formula & space group & system & theory & remark & result \\
\hline
iodine loss from adsorbed MoOI (MoOI* → MoO* + I*) on the Mo/Si-terminated (110) slab of tetragonal MoSi$_2$ & - & - & harmonic transition-state theory on rev-vdW-DF2 & this method missed its lab check on barriers; the saddle has no imaginary mode on a rigid slab & log10 of the forward rate constant in s⁻¹ at 200 °C -3.1; log10 of the forward rate constant in s⁻¹ at 300 °C -0.4; log10 of the forward rate constant in s⁻¹ at 400 °C 1.5; log10 of the reverse reaction rate per site in s⁻¹ at unit coverages and 300 °C 9.6 \\
rutile TiO$_2$ supercell (8 formula units) with 1 Hf substituting for Ti & - & (101)-oriented film, in-plane lattice fixed to that of SnO$_2$, space group P1, axes as in undistorted rutile, single-domain state at 0 K, strain held fixed & LDA & the same calculation in r2SCAN+rVV10 missed its lab check; for one orientation of the dopants; the cell is polar, so this may be a frozen ferroelectric's response; undoped rutile TiO2 comes out much too soft & large-signal out-of-plane permittivity over ±1 MV/cm 129; induced OOP polarization at 1 MV/cm (dielectrically stiffer sense) 11.12 μC cm⁻²; energy-storage density W at 1 MV/cm normal to the film in the stiffer sense 5.48 J/cm³ \\
amorphous In-Ga-Zn oxide (In:Ga:Zn = 1:2:1) & - & Ga atom (bonded to 4 O at 1.80 to 1.85 Å) (the lower in coupling of 2 such), defect-free, quenched sample 3 & r2SCAN & such values missed their lab check; a learned potential made the glass & C_Q(⁷¹Ga) -11.8 MHz; electric-field-gradient (EFG) asymmetry η 0.26 \\
4H-carborundum & - & vacancy–vacancy complex (V$_{\mathrm{Si}}$–V$_{\mathrm{C}}$), at the hexagonal Si site and the quasi-cubic C site, total magnetic moment 2 μB (charge 0) and 1 μB (charge -1), metastable state of charge -1 & HSE06 & the spin is unsure; such barriers missed their lab check, and real ones can be far lower & Marcus barrier for conduction-band electron capture by the 0 charge state 0.47 eV; Marcus barrier for hole capture in charge state -1 2.04 eV \\
amorphous InGaZnO4 & - & Ga atom (with a share of the trapped electrons; neighbours O at 1.86, 1.88 and 1.97 Å; nearest metal Zn at 2.32 Å; 2.62 Å from the defect) at an O vacancy holding one H (charge -1; as H on metal; the missing O was bonded to 1 Ga and 2 Zn; nearest metals Zn at 1.9 Å, Ga at 2.0 Å, Zn at 2.1 Å, Ga at 2.6 Å and Zn at 2.9 Å) & HSE06 on r2SCAN geometries & such values missed their lab check; a learned potential made the glass; metals trap two of the electrons, and in HSE06 such forms are almost never as stable as charge +1; includes a lasting rearrangement of the glass & C_Q(⁷¹Ga) -26.0 MHz; electric-field-gradient (EFG) asymmetry η 0.83 \\
OH-terminated m-HfO$_2$($\bar{1}$11) (terminal OH: 2.3 nm⁻², bridging OH: 2.3 nm⁻²) & - & C atom (in C6H6N; bonded to N and 2 C) of the adsorbed product of the step OH* + aniline → NHPh* + H2O, adsorbed at an areal density of 0.76/nm² & PBEsol ΔSCF on r2SCAN+rVV10 geometries & its lab check passed, but had no case like this; the product may have lower forms & C 1s binding energy (referenced to the vacuum level of the adsorbate-free surface, calibrated to one measured line) 290.47 eV \\
dimerized Ge(100)-(2×1) surface saturated with one H atom per dimer atom & - & SiH2Cl2 adsorbed, A = 1.28 nm² per cell & ωB97M-V//r2SCAN+rVV10 & not checked against measurements & molecular adsorption energy, E(surface + molecule) − E(surface) − E(molecule) -0.41 eV \\
AlN (wurtzite) & - & cell relaxed to zero stress & r2SCAN & - & lattice parameter a 3.107 Å; c-axis lattice constant 4.979 Å \\
aqueous species Si(OSiH$_3$)$_2$(OCH$_3$)–OSiH$_3$ & - & before reaction begins at the bond denoted by the dash & ωB97M-V/SMD//B3LYP-D4 & - & Wiberg bond index (WBI) for the Si-O bond to the departing group 0.72; partial charge on the central Si from IAO population analysis 1.95 e; q$_{IAO}$(leaving O) -1.02 e; HOMO energy -10.822 eV; ε$_{LUMO}$ (orbital may be diffuse) 0.774 eV \\
extra Al atom adsorbed on the terminating Al layer of Os$_2$Al$_3$-type Ru$_2$Al$_3$(001) & - & most stable bulk-truncated termination & RPBE & not checked against measurements; uses lower magnetic states in which it wasn't relaxed & effective formation energy for the stoichiometric composition of the bulk at 300 °C, relative to that bulk 1.77 eV \\
one molybdenum atom on an unsupported, defect-free monolayer of 1T-SnS$_2$ & - & - & r2SCAN+rVV10 & not checked against measurements; assumes that the spin changes freely & energy barrier for passing through the monolayer from its lowest-energy site 3.69 eV \\
the aqueous cleavage of the Si-O bond of Si(OH)3-OSiH3 (a cluster model of SiO2) by water (helped by H2SO4) & - & 3 further explicit waters, etchant at 1 mol/L, its parts already together, associative path & r2SCAN-D4/SMD//B3LYP-D4 & this method missed its lab check; in ωB97M-V/SMD it lies below a neighboring minimum, so is no barrier from that side & G(TS2) − G(separated reactants) for H transfer at 25 °C 64.9 kJ/mol; G(TS3, Si-O breaking) − ΣG(isolated reactants) at 25 °C 70.0 kJ/mol \\
gas-phase dissociative ionization e⁻ + SnMe2(NH2)2 → SnMe2(NH2)⁺ + NH2 + 2 e⁻ & - & - & PBE0-D3(BJ)//ωB97X-D3(BJ) & not checked against measurements & thermochemical threshold at 0 K 9.27 eV \\
bare In0.5Ga0.5As(110) & - & surface As atom (bonded to Ga and 2 In; level with the surface's top heavy atom; one of 3 alike) & PBEsol ΔSCF on r2SCAN+rVV10 geometries & its lab check passed, but had no case like this; the alloy is an ordered stand-in & As 3d5/2 CLS relative to the substrate component -0.16 eV \\
single Fe atom adsorbed on graphene & - & - & r2SCAN+rVV10 & functionals disagree on its spin & adatom–C bond length (shortest) at the most stable site 2.39 Å; adsorption height at the most stable site, measured from the clean surface's topmost atom 1.94 Å; atoms-in-molecules (AIM) charge at the lowest-energy site 0.33 e; abs(μ$_{spin}$) on the adatom (Hirshfeld, lowest site) 4.01 μB \\
HfS$_2$/Ga$_2$S$_3$ heterobilayer with polar α-In$_2$Se$_3$-type Ga$_2$S$_3$ & - & 1×1-on-1×1 heterostructure, misfit strain in the polar layer, its tetrahedral side in contact, its dipole directed toward HfS$_2$ & optB86b-vdW & not checked against measurements & interlayer adhesion energy 20.85 meV Å⁻²; interlayer distance between facing atomic planes 3.010 Å; change in electrostatic potential from the vacuum below to the vacuum above 1.383 V \\
TiSi2 & Fddd & F migration by the interstitial mechanism, with a the shortest axis and c the longest, at the highest saddle for diffusion within the (010) plane, F next to 2 Ti and 2 Si, host Si displaced off the lattice sites & r2SCAN & - & minimum F-Ti distance 1.96 Å; minimum F-Si distance 2.05 Å; F offset from the closest perfect-lattice Si position (a vacancy) 1.55 Å; F hop length 1.56 Å \\
zinc-blende gallium monoarsenide & - & Cu substituting for Ga (Cu$_{\mathrm{Ga}}$), defect charge of -2 & r2SCAN & - & average Bader charge of 4 As atoms 2.4 Å from the defect center -0.59 e; average Bader charge of 11 Ga atoms 4.0 Å from the defect center 0.65 e \\
[WF$_5$(OH)](aq) & - & singlet state, octahedral geometry & ωB97M-V/SMD//B3LYP-D4 with no outer waters & - & lowest W–F Wiberg bond index 0.68; largest Wiberg index of any bond between tungsten and fluorine 0.75; Wiberg bond index (WBI) between W and the hydroxo ligand 1.24 \\
otherwise clean Ge(001)-2×1 & - & reaction Cl* + H* → HCl(g) (recombinative desorption) at neighbouring atoms of two dimers in one row (Ge-Cl and Si-H), 2.56 nm² cell & rev-vdW-DF2//r2SCAN+rVV10 & not checked against measurements & reaction energy with products at infinite separation 1.83 eV \\
Al(C$_2$H$_5$)$_2$F* → Al(C$_2$H$_5$)$_2$* + F* on Al/Rh-terminated RhAl(110) & - & - & r2SCAN+rVV10//rev-vdW-DF2 & this method puts whole depositions too far uphill & reaction energy with each species adsorbed separately 0.87 eV \\
perovskite phase of NdGaO$_3$ & - & Pnma, relaxed to zero stress, pseudocubic a ≤ b ≤ c, monodomain, T = 0 K, strain held fixed & r2SCAN+rVV10 with PBEsol's Born charges and ε∞ & not checked against measurements & c-axis large-signal dielectric constant κ for a ±1 MV/cm field swing 20.6; polarization change ΔP along c under an applied field of 1 MV/cm 1.73 μC cm⁻²; stored energy density at 1 MV/cm along the c axis 0.87 J/cm³ \\
Rh (metallic rhodium) & Fm$\bar{3}$m, #225 & interstitial N at the intrinsic stacking fault on (111) & RPBE on r2SCAN geometries & not checked against measurements & defect–fault interaction energy at the energetically preferred fault site, negative if attractive 0.104 eV; segregation energy at the lowest-energy site near the fault (negative = bound) 0.001 eV \\
Ti at the Al Σ3 (112)[1$\bar{1}$0] symmetric tilt GB (fcc) & - & replacing aluminum 1.1 Å from the grain-boundary plane, one solute atom for every 0.78 nm² & r2SCAN & this method missed its lab check; may depend on the cell's size & E$_{seg}$ relative to a substitutional site in bulk Al (negative if bound) -0.16 eV \\